First-principles data

GGA-PBE predicts that AgTi2 (I4/mmm, No. 139) has a N(E) within ~0.2 eV of EF of 0.697 states/eV per atom and a mean magnitude of the group velocity on the Fermi surface of 3.392 10⁵ m/s.